DFT results

Crystal  Symmetry  Theory  D(E) averaged from about 0.2 eV below to about 0.2 eV above EF [states/eV per atom]  Modulus of rigidity (Hill average) [GPa]  Modulus of elasticity (Hill average) [GPa]  Elastic stiffness c11 [GPa]  Elastic stiffness c12 [GPa]  Elastic stiffness c13 [GPa]
Al3SbAs2  P-3m1  PBEsol  0.331  38.65  99.71  130.4  54.75  53.69